Calculated properties

r²SCAN gives the Li4MgGa2SnO8 (001) surface (space group P4_32_12) a surface energy of 0.9 J/m2.
r²SCAN predicts that the Sc2Rh3Al9 (20-1) surface (space group C2/c) has a surface energy of 1.9 J/m2.
r²SCAN+rVV10 gives the TiTa3S6 (011) surface (space group Cmcm) a surface energy of 1.1 J/m2.
r²SCAN+rVV10 gives the Al15GeTe8S16 (110) surface (space group Cm) a surface energy of 0.5 J/m2.
r²SCAN predicts that the Hf2GeSi3 (115) surface (space group Amm2) has a surface energy of 1.6 J/m2.
r²SCAN gives the (101) surface of LiCaPO4 (space group I-4) (remark: perhaps lowered by a distortion) a surface energy of 1.0 J/m2.
r²SCAN gives the MgZnGaS3Cl (001) surface (space group P2_1/m) a surface energy of 0.0 J/m2.
r²SCAN gives the betaII-lithium orthovanadate (120) surface a surface energy of 0.6 J/m2.
r²SCAN predicts that the Pd2GaSn3 (0001) surface (space group R-3m) has a surface energy of 0.5 J/m2.
r²SCAN gives the BiIn2O3F3 (001) surface (space group P-1) a surface energy of 0.5 J/m2.
r²SCAN+U+rVV10 predicts that the T′-lanthanum cuprate (105) surface (space group I4/mmm) (remark: may be polar) has a surface energy of 1.2 J/m2.
r²SCAN predicts that the Pd2ZnSi (010) surface (space group P2_1) has a surface energy of 1.3 J/m2.